crystal & symmetry & system & theory & net magnetization [Bohr magnetons per atom] \\
\hline
Sr2NiO3Cl & No. 129 & (100) surface plane, t_film = 7.6 Å & HISS & 0.14 \\